| Formula | System | Functional | Isotropic hyperfine parameter a for ⁴⁷Ti [MHz] | Axial component of the ⁴⁷Ti hyperfine tensor, (A∥ − a_iso)/2 [MHz] | e²qQ/h of ⁴⁷Ti [MHz] | Electric field gradient asymmetry parameter | net unpaired spin inside the atomic Voronoi polyhedron [electrons] | net s-electron spin within the atom's projector augmented-wave sphere [electrons] |
|---|---|---|---|---|---|---|---|---|
| anatase TiO₂ | N-Y pair (N_O–Y_Ti), charge +1, spin 1/2, about Cs symmetry, nucleus: Ti with 5 O at 1.79 to 2.03 Å and 1 N at 2.13 Å, 2.13 Å from the atom with the most spin | HSE06 | 2.10 | 0.23 | 32.5 | 0.41 | -0.007 | -0.001 |